Computed values

At the GGA-PBEsol level, Y2MnPt9 (I4/mmm, tetragonal) (remark: not the ground state) shows a density of 17.12 g cm⁻³, a mean nearest-neighbor separation of 2.791 Å, an a of 5.676 Å, a unit cell dimension c of 23.94 Å and a mean Y-site bond distance (CN = 12) of 2.847 Å.

At the HSE level, Fe2PdCo6 (C2/m) shows a magnetic moment of 2.02 μ_B/atom.

According to HSE, MoCu2Al (P4/mmm, tetragonal) has a cell volume per atom of 13.2 A^3/atom.

According to r²SCAN, La4Y3AlO12 (P-1, triclinic) (biaxial ε∥ = -2.4%, (100) plane) has a ΔE vs. the undeformed cell of 12.40 meV/atom and a ⟨σ∥⟩ (tension positive) of -5.714 GPa.

At the N12 level, LaIr2Zn2 (I4/mmm) (remark: without LO-TO splitting) shows a highest optical phonon frequency at Γ of 200 cm^-1.

At the GGA-PBEsol level, Fe3Co4Pd (Pm, monoclinic) (biaxial ε∥ = +0.75%, (001) plane) shows an a of 5.712 Å, a b lattice parameter of 2.797 Å, a unit cell dimension c of 5.721 Å, a density of 9.258 g cm⁻³, a mean nearest-neighbor separation of 2.407 Å and a smallest first-neighbour distance of palladium of 2.537 Å.

According to GGA-PBEsol, SrPb5Te6 (C2/m) (+1.5% biaxial strain in the (001) plane) has a cell volume per atom of 34.4 A^3/atom.

According to r²SCAN, Nb5Sb (Cmmm, orthorhombic) (at the lattice parameters of Nb5Bi) has a near-Fermi-level density of states (DOS, window half-width ≈ 0.2 eV) of 0.771 states/eV per atom.

Experiment gives unstrained V3Al (A15, Pm-3n) a band gap of 0 eV (a metal, no gap). At the GGA-PBEsol level, A15 V3Al (biaxial ε∥ = +1%, (001) plane) shows a calculated band gap of 0.00 eV.

According to HSE06+D3(BJ), C12H16Cl2AuN4O2 (P-1) (+1.6% biaxial strain in the (001) plane) (remark: doubtful: the average over energy may be far from the value at the Fermi level itself, and can even change the other way) has a near-Fermi-level density of states (DOS, window half-width ≈ 0.4 eV) of 0.067 states/eV per atom.

According to r²SCAN, MgAgZn2Se4 (Ama2, orthorhombic) has a Debye temperature from elastic constants of 199.4 K.

At the r²SCAN level, Ga4BNP4 (R3m, rhombohedral) shows an a of 3.603 Å, a unit cell dimension c of 44.46 Å, a density of 4.262 g cm⁻³ and a mean nearest-neighbor separation of 2.125 Å.

At the HSE level, Pb2NiF6 (P-3m1, trigonal) (at the lattice parameters of Ba2NiF6) shows a largest on-site spin moment of 1.786 μB.

At the SevenNet-0 (machine-learned potential) level, Sn2BiTeSe3 (C2, monoclinic) shows a cell volume per atom of 32.0 A^3/atom.

According to GGA-PBEsol, HfPdP (P-62m) (on the lattice of HfPdAs) has a calculated band gap of 0.00 eV.

At the SevenNet-l3i5 (machine-learned potential) level, Mn23Si6 (Fm-3m, cubic) (at a pressure of 1.5 GPa) shows a bulk modulus of 185 GPa.

According to r²SCAN, PtPdGeSi (Pm, monoclinic) (uniaxial strain ε = +1% along [001]) has a distance from platinum to the furthest atom in its first coordination sphere of 3.069 Å and a mean transverse strain ε_trans of -0.353 %.

Experiment gives K3AlF6 (I41/a) a formation enthalpy of -3326.3 kJ/mol (298 K). At the DFT-LDA level, potassium hexafluoroaluminate (I4/m, tetragonal) (remark: doubtful: it includes the strain energy of another functional's geometry) shows a formation enthalpy of -3.36 eV atom⁻¹.

According to DD-RSH-CAM, Hf2TiGeO8 (Cmmm, orthorhombic) has a calculated Eg (direct) of 4.443 eV.

According to GGA-PBEsol, MgBe3Se4 (P-43m, cubic) has a cell volume per atom of 19.1 A^3/atom.

At the GGA-PBEsol level, TiMo3V2N6 (P3m1, trigonal) shows a near-Fermi-level density of states (DOS, window half-width ≈ 0.4 eV) of 0.446 states/eV per atom.

At the r²SCAN level, PSO (I4/mmm, tetragonal) shows a near-Fermi-level density of states (DOS, window half-width ≈ 0.2 eV) of 0.111 states/eV per atom.

According to OFR2, ZrPt5Cu2 (I4/mmm) has a near-Fermi-level density of states (DOS, window half-width ≈ 0.2 eV) of 0.480 states/eV per atom.

At the SevenNet-l3i5 (machine-learned potential) level, TiNbNi2Zn2 (P-3m1, trigonal) (biaxial ε∥ = +0.75%, (0001) plane) shows a ΔE vs. the undeformed cell of 1.324 meV/atom and a ⟨σ∥⟩ (tension positive) of 2.034 GPa.